Computed values

formula & symmetry & case & method & remark & result \\
\hline
Mo2GaC & R3m & - & PET-OMat-S (machine-learned potential) & - & volume 13.4 Å³ per atom \\
CdAl2O4 & Pnma & - & DFT (PBEsol) & - & arithmetic mean of the Voigt and Reuss shear moduli 103.2 GPa; Young's modulus (Voigt–Reuss–Hill average) 265.6 GPa; polycrystalline Poisson's ratio ν (Hill average) 0.288; polycrystalline longitudinal sound velocity 7.721 km/s; shear sound speed (polycrystalline) 4.216 km/s \\
KCu$_2$VO$_4$ & #121 & - & r²SCAN+rVV10 & - & volume 12.4 Å³ per atom \\
ZrRuTe & F-43m & - & WC & - & calculated minimum direct energy gap 0.976 eV \\
HRhS$_2$ & #31 & biaxial ε$_∥$ = -2%, (010) plane & BEEF-vdW & without LO-TO splitting & highest-frequency Γ mode without LO–TO splitting 2583 1/cm \\
Ag$_2$MgSiS$_3$Se & #8 & - & MACE-MPA-0 (machine-learned potential) & - & volume 23.2 Å³ per atom \\
SrFeIrSe6 & P312 & - & DFT-LDA & - & mean density of states in a window of roughly ±0.2 eV centred on E$_F$ 0.484 states/eV per atom; spin polarization ratio near the Fermi energy -19.67 %; maximum atom-resolved spin moment 0.391 Bohr magnetons \\
Ba$_2$CrSbO$_6$ & #225 & biaxial ε$_∥$ = -0.75%, (111) plane & PET-OMat-S (machine-learned potential) & - & volume 13.6 Å³ per atom \\
Y2AsN & P4/mmm & - & vdW-DF3-opt2 & - & volume 19.6 Å³ per atom \\
Mg$_3$WP$_3$ & #63 & - & PET-MAD-S 1.6 (machine-learned potential) & - & ΔH$_f$ -0.14 eV per atom \\
HfZrCGe & #187 & - & r²SCAN+SOC & - & volume 16.2 Å³ per atom \\
AlAuOSe & #67 & - & DFT (PBEsol) & without LO-TO splitting & highest-frequency Γ mode without LO–TO splitting 554 1/cm \\